HfNi4Zn (F-43m) by PET-OMat-S (machine-learned potential) → shear modulus (Hill average) 78.27 GPa, Young's modulus (Hill average) 203.0 GPa, elastic constant C11 247.2 GPa, elastic constant C12 126.4 GPa, elastic constant C44 93.10 GPa, Poisson's ratio (Hill average) 0.297
Al3CoIr2 (P4/mmm) by MACE-MPA-0 (machine-learned potential) → shear modulus (Hill average) 117.8 GPa, Young's modulus (Hill average) 303.5 GPa, elastic constant C11 378.9 GPa, elastic constant C12 165.1 GPa, elastic constant C13 175.7 GPa, elastic constant C33 363.6 GPa
Cu2MnSSe3Si (Cm), on the lattice of Cu2CdSiSSe3 by DFT (PBEsol) → shear modulus (Hill average) 25.69 GPa, Young's modulus (Hill average) 67.48 GPa, largest spin moment on one atom 4.186 μB, Poisson's ratio (Hill average) 0.313, longitudinal speed of sound in a polycrystal 4.481 km/s, transverse speed of sound in a polycrystal 2.336 km/s
Nb8Au (I4/mmm) by GFN1-xTB (tight binding) → shear modulus (Hill average) 37.06 GPa, Young's modulus (Hill average) 100.1 GPa, elastic constant C11 131.9 GPa, elastic constant C12 99.19 GPa, elastic constant C13 99.02 GPa, elastic constant C33 147.8 GPa
MnPtS4 (C2/m) by rev-vdW-DF2 → shear modulus (Hill average) 30.55 GPa, Young's modulus (Hill average) 74.74 GPa, largest spin moment on one atom 2.771 μB, Poisson's ratio (Hill average) 0.223
SrC2-II (C2/c) by DFT (PBEsol) → shear modulus (Hill average) 14.09 GPa, Young's modulus (Hill average) 38.50 GPa, Poisson's ratio (Hill average) 0.366, longitudinal speed of sound in a polycrystal 4.483 km/s, transverse speed of sound in a polycrystal 2.063 km/s
CoFe4Ni3 (R3m) by EAM (force field) → shear modulus (Hill average) 48.79 GPa, Young's modulus (Hill average) 131.6 GPa, elastic constant C11 258.8 GPa, elastic constant C12 104.6 GPa, elastic constant C13 72.34 GPa, elastic constant C33 284.0 GPa
ordered Si0.5Ge0.5 (Pmma) by GFN1-xTB (tight binding) → shear modulus (Hill average) 38.82 GPa, Young's modulus (Hill average) 99.75 GPa, Poisson's ratio (Hill average) 0.285, Vickers hardness (empirical estimate) 5.862 GPa, longitudinal speed of sound in a polycrystal 5.970 km/s, transverse speed of sound in a polycrystal 3.275 km/s
Co3NiRu2 (Pm) by PET-OMat-S (machine-learned potential) → shear modulus (Hill average) 102.6 GPa, Young's modulus (Hill average) 261.1 GPa, Poisson's ratio (Hill average) 0.272, longitudinal speed of sound in a polycrystal 5.665 km/s, transverse speed of sound in a polycrystal 3.171 km/s, elastic Debye temperature 460.7 K
BiCl6Cs2Li (Fm-3m), on the lattice of Cs2LiInCl6 by PET-OMAD-S (machine-learned potential) → shear modulus (Hill average) 15.84 GPa, Young's modulus (Hill average) 40.92 GPa, elastic constant C11 56.91 GPa, elastic constant C12 20.60 GPa, elastic constant C44 14.46 GPa, Poisson's ratio (Hill average) 0.291
Ba2IrO4 (I4/mmm) by SevenNet-l3i5 (machine-learned potential) → shear modulus (Hill average) 46.14 GPa, Young's modulus (Hill average) 121.3 GPa, elastic constant C11 187.2 GPa, elastic constant C12 71.70 GPa, elastic constant C13 72.67 GPa, elastic constant C33 175.4 GPa
CrIr6Mn3Nb2 (C2/m) by PET-OMat-S (machine-learned potential) → shear modulus (Hill average) 120.4 GPa, Young's modulus (Hill average) 298.3 GPa, Poisson's ratio (Hill average) 0.239, longitudinal speed of sound in a polycrystal 4.833 km/s, transverse speed of sound in a polycrystal 2.831 km/s, elastic Debye temperature 384.7 K
Cu3Fe (I4/mmm), on the lattice of FeIr3 by SevenNet-l3i5 (machine-learned potential) → shear modulus (Hill average) 32.82 GPa, Young's modulus (Hill average) 88.93 GPa, elastic constant C11 128.9 GPa, elastic constant C12 98.40 GPa, elastic constant C13 86.60 GPa, elastic constant C33 120.3 GPa
CoLiNi2 (P4/mmm) by PET-OMat-S (machine-learned potential) → shear modulus (Hill average) 56.41 GPa, Young's modulus (Hill average) 141.6 GPa, elastic constant C11 230.1 GPa, elastic constant C12 15.36 GPa, elastic constant C13 67.99 GPa, elastic constant C33 118.6 GPa
NiAl2S4 (C2/m) by DFT (PBEsol) → shear modulus (Hill average) 43.83 GPa, Young's modulus (Hill average) 113.3 GPa, largest spin moment on one atom 1.028 μB, Poisson's ratio (Hill average) 0.292, longitudinal speed of sound in a polycrystal 6.455 km/s, transverse speed of sound in a polycrystal 3.496 km/s
As2CdPb (I-42d) by DFT (PBEsol) → shear modulus (Hill average) 18.93 GPa, Young's modulus (Hill average) 50.32 GPa, elastic constant C11 64.17 GPa, elastic constant C12 41.65 GPa, elastic constant C13 41.11 GPa, elastic constant C33 65.75 GPa
ordered InAs0.4Sb0.6 (R3m) by PET-MAD-S 1.6 (machine-learned potential) → shear modulus (Hill average) 21.30 GPa, Young's modulus (Hill average) 55.58 GPa, elastic constant C11 80.00 GPa, elastic constant C12 32.15 GPa, elastic constant C13 29.09 GPa, elastic constant C33 87.11 GPa
C5Hf4Nb (I4/m) by SevenNet-l3i5 (machine-learned potential) → shear modulus (Hill average) 172.0 GPa, Young's modulus (Hill average) 420.9 GPa, elastic constant C11 510.6 GPa, elastic constant C12 132.9 GPa, elastic constant C13 116.9 GPa, elastic constant C33 528.5 GPa
Cs3RbK2Sb2 (P3m1) by PET-MAD-S 1.6 (machine-learned potential) → shear modulus (Hill average) 6.66 GPa, Young's modulus (Hill average) 16.28 GPa, elastic constant C11 19.59 GPa, elastic constant C12 6.62 GPa, elastic constant C13 3.91 GPa, elastic constant C33 19.78 GPa
FeInSc2 (P4/mmm) by PET-OMat-S (machine-learned potential) → shear modulus (Hill average) 43.64 GPa, Young's modulus (Hill average) 111.3 GPa, elastic constant C11 153.9 GPa, elastic constant C12 41.10 GPa, elastic constant C13 60.78 GPa, elastic constant C33 110.9 GPa
Co2F6Pb (P-31m) by SevenNet-l3i5 (machine-learned potential) → shear modulus (Hill average) 20.19 GPa, Young's modulus (Hill average) 54.76 GPa, elastic constant C11 96.87 GPa, elastic constant C12 57.54 GPa, elastic constant C13 50.83 GPa, elastic constant C33 69.97 GPa
Al5NAs2P2 (R3m) by PET-OMat-S (machine-learned potential) → shear modulus (Hill average) 31.12 GPa, Young's modulus (Hill average) 82.87 GPa, elastic constant C11 115.1 GPa, elastic constant C12 75.24 GPa, elastic constant C13 44.59 GPa, elastic constant C33 181.6 GPa
Co6PdPtZr8 (P2/m) by EAM (force field) → shear modulus (Hill average) 36.96 GPa, Young's modulus (Hill average) 101.8 GPa, Poisson's ratio (Hill average) 0.377, longitudinal speed of sound in a polycrystal 4.710 km/s, transverse speed of sound in a polycrystal 2.096 km/s, elastic Debye temperature 273.4 K
C4Mo3Nb (Fmm2) by PET-OMat-S (machine-learned potential) → shear modulus (Hill average) 202.6 GPa, Young's modulus (Hill average) 502.5 GPa, Poisson's ratio (Hill average) 0.240, longitudinal speed of sound in a polycrystal 8.451 km/s, transverse speed of sound in a polycrystal 4.941 km/s, elastic Debye temperature 739.6 K
Ga2In5N7 (R3m) by SG4 → shear modulus (Hill average) 56.82 GPa, Young's modulus (Hill average) 150.7 GPa, elastic constant C11 233.1 GPa, elastic constant C12 101.2 GPa, elastic constant C13 87.98 GPa, elastic constant C33 282.0 GPa
HfIr8 (I4/mmm) by MACE-MPA-0 (machine-learned potential) → shear modulus (Hill average) 171.8 GPa, Young's modulus (Hill average) 441.7 GPa, elastic constant C11 592.7 GPa, elastic constant C12 193.4 GPa, elastic constant C13 251.1 GPa, elastic constant C33 513.6 GPa
germanium(II) bromide (P-3m1) by vdW-DF-C09 → shear modulus (Hill average) 11.90 GPa, Young's modulus (Hill average) 30.40 GPa, elastic constant C11 47.80 GPa, elastic constant C12 14.65 GPa, elastic constant C13 13.79 GPa
Lu4O14Sn3Zr (R-3m) by MACE-MPA-0 (machine-learned potential) → shear modulus (Hill average) 101.6 GPa, Young's modulus (Hill average) 259.4 GPa, elastic constant C11 335.6 GPa, elastic constant C12 131.0 GPa, elastic constant C13 132.2 GPa, elastic constant C33 287.4 GPa
Mg2Co2Ge (P4/mbm) by SevenNet-l3i5 (machine-learned potential) → shear modulus (Hill average) 26.73 GPa, Young's modulus (Hill average) 73.13 GPa, elastic constant C11 142.1 GPa, elastic constant C12 106.7 GPa, elastic constant C13 54.53 GPa, elastic constant C33 128.5 GPa
GaH6Li3 (C2/m) by PET-OMat-S (machine-learned potential) → shear modulus (Hill average) 17.16 GPa, Young's modulus (Hill average) 44.51 GPa, Poisson's ratio (Hill average) 0.297, longitudinal speed of sound in a polycrystal 5.649 km/s, transverse speed of sound in a polycrystal 3.036 km/s, elastic Debye temperature 492.3 K
Ba2AgSbO6 (I4/m) by DFT (PBEsol) → shear modulus (Hill average) 38.57 GPa, Young's modulus (Hill average) 103.7 GPa, elastic constant C11 206.6 GPa, elastic constant C12 88.48 GPa, elastic constant C13 81.98 GPa
Cu3Pt2 (I4/mmm) by SevenNet-0 (machine-learned potential) → shear modulus (Hill average) 47.78 GPa, Young's modulus (Hill average) 131.1 GPa, elastic constant C11 239.3 GPa, elastic constant C12 143.5 GPa, elastic constant C13 152.7 GPa, elastic constant C33 179.5 GPa